Computed values

DFT (r2SCAN) gives ZrN (zirconium nitride) (P6₃/mmc) ((10-10)-plane biaxial strain: +2.25%) (remark: without LO-TO splitting) a highest phonon wavenumber at q = 0 (without LO–TO splitting) of 573 cm^-1.